chlorargyrite (silver chloride), (001) slab, 5.6 Å slab
functional: DFT-PBEsol
EA: 4.6 eV
measured: AgCl (Fm-3m): electron affinity = 3 eV

4H-zinc sulfide (space group P6₃mc), (112̄0) slab, 9.6 Å slab
functional: HSE06@PBE
EA: 3.4 eV
measured: ZnS (phase not stated): electron affinity = 3.9 eV (300 K)

wurtzite aluminum nitride (space group P6₃mc), (101̄0) slab, 8.1 Å slab
functional: BLYP
EA: 2.5 eV
measured: AlN (wurtzite, P63mc): electron affinity = 1.9 eV (298 K)

ordered Ge₀.₇₅Sn₀.₂₅ (space group C2/m), (110) slab, 11.9 Å film with H-terminated surfaces
functional: DFT-PBEsol
EA: 4.0 eV

ZrSn₃S₈ (space group C2/m), atomically thin sheet, 2 layers thick
functional: r2SCAN+D3(BJ)
EA: 5.8 eV

ordered Mg₀.₅Zn₀.₅O (space group P3m1), (112̄0) slab, 6.5 Å slab
functional: HSE06@PBE
EA: 3.2 eV

half-Heusler yttrium platinum antimonide, (110) slab, 4.6 Å slab
functional: DFT-PBEsol
EA: 3.3 eV

NaInS₂ (space group R3̄m), (112̄0) slab, 5.7 Å slab
functional: HSE06@PBE
EA: 3.2 eV

SnPtSSe₃ (space group Pm), atomically thin sheet, 2 layers thick
functional: vdW-DF-cx
remark: doubtful
EA: 4.6 eV

Hf₂ZrS₃Se₃, neutral S-on-Se antisite defect (next to 1 Hf and 2 Zr) in a sheet, 27-atom supercell
functional: DFT-PBE
EA: 5.1 eV

ordered In₀.₅Ga₀.₅Sb₀.₅As₀.₅ (space group R3m), (112̄0) slab, 8.8 Å slab
functional: DFT-r2SCAN
EA: 3.9 eV

Bi6Te6Se2S, sheet
functional: DFT-HSE06
EA: 4.4 eV

YPaO₄ (space group I4₁/amd), (110) slab, 7.5 Å slab
functional: DFT-PBEsol
EA: 2.0 eV

CdAs (space group Pbca), (010) surface, 3.9 Å film
functional: HSE06@PBE
EA: 3.5 eV

Si₂P₂S (space group Cmc2₁), (010) slab, 6.3 Å slab
functional: DFT-PBE
EA: 4.0 eV

AlScGaN3 (space group I4mm), (110) surface, 4.3 Å film
functional: DFT-PBEsol
EA: 2.9 eV

NaBiTe₂ (space group R3̄m), (112̄0) slab, 4.5 Å slab
functional: HSE06@PBE
EA: 3.1 eV

Sb₂Se₂Te (space group R3m), atomically thin sheet, 3 layers thick
functional: PBE+D3(BJ)
remark: doubtful
EA: 5.3 eV

Mo3WSe6Te2, sheet
functional: HSE06@PBE
remark: doubtful
EA: 3.3 eV

ordered SnSe₀.₅Te₀.₅ (space group C2/m), (100) slab, 14.2 Å slab
functional: DFT-HSE06
remark: doubtful: the step to a band edge, which was taken from another method's bands, may not hold here
EA: 4.1 eV

SnGeO4 (space group Cmmm), (010) surface, 13.1 Å film
functional: HSE06@PBE
EA: 6.3 eV

PtSe2, sheet
functional: DFT-PBEsol
EA: 4.3 eV

Cd₃SeTe₂ (space group Imm2), (100) slab, 6.8 Å slab
functional: HSE06@PBE
EA: 3.6 eV

HfZrO4 (space group Cmmm), (100) surface, 13.7 Å film
functional: HSE06@PBE
EA: 3.0 eV

indium arsenide (InAs), (110)-oriented slab, roughly 13 Å in thickness, outermost As sites occupied by P
functional: r2SCAN+D3(BJ)-ATM
EA: 4.4 eV

Bi₂Sb₄Te₉ (space group C2/m), atomically thin sheet, 1L
functional: PBE+D3(BJ)
EA: 4.2 eV

scotlandite (lead sulfite), (010) slab, 8.0 Å slab
functional: DFT-PBE
EA: 3.3 eV

Na₂PtC₂ (space group P3̄m1), (112̄0) slab, 4.5 Å slab
functional: HSE06@PBE
EA: 2.0 eV

AlBN₂ (space group P3m1), (112̄0) slab, 10.0 Å slab
functional: DFT-PBE
EA: 2.4 eV

silver copper sulfide (AgCuS) (space group Cmcm), (100) slab, 3.9 Å slab
functional: DFT (LDA)
EA: 3.4 eV

ordered Hf₀.₅Ti₀.₅O₂ (space group P2/c), (001) slab, 7.6 Å slab
functional: HSEsol
EA: 3.3 eV

4H-cadmium iodide (space group P6₃mc), atomically thin sheet, 3 layers thick
functional: PBE+D3(BJ)
EA: 4.0 eV